Simulation summary

Task: estimate the HSE result for Sn hopping between interstitial positions in cubic scandium(III) oxide (Ia-3) (path: the lowest for long-range travel, charge +4) (remark: a rival form or path lies close; not checked against measurements).
Answer: migration volume (positive if pressure raises the barrier) 10.0 Å³, slope of the migration barrier with tensile biaxial strain in the (001) plane (minimum over orientations) -210 meV/%, slope of the migration barrier with tensile biaxial strain in the (001) plane (maximum over orientations) -71 meV/%, slope of the migration barrier with tensile strain under uniaxial stress along [110] (minimum over orientations) -111 meV/% and slope of the migration barrier with tensile strain under uniaxial stress along [110] (maximum over orientations) 19 meV/%